First-principles data

When Ti2NiCu (Pmma, orthorhombic) is calculated with DFT (PBE), the density is 6.49 g/cm3, the signed distance to the hull of all other phases (positive above) is 48 meV atom⁻¹, the E_coh per atom is 4.94 eV atom⁻¹ and the DOS at the Fermi level is 1.14 per eV per atom.
When Ca2MnPoO6 (P2_1/m, monoclinic) is calculated with r²SCAN+U, the density is 5.78 g/cm3, the signed distance to the hull of all other phases (positive above) is 97 meV atom⁻¹ and the DOS at the Fermi level is 0.13 per eV per atom.
We ran r2SCAN meta-GGA on La2Pd6Ge (Fm-3m, cubic) and found that its density is 9.45 g/cm3, its signed distance to the hull of all other phases (positive above) is 25 meV atom⁻¹, its E_coh per atom is 4.86 eV atom⁻¹ and its DOS at the Fermi level is 0.23 per eV per atom.
When Rb2CrTiCl6 (C2/c, monoclinic) is calculated with r²SCAN+U+rVV10, the density is 3.06 g/cm3.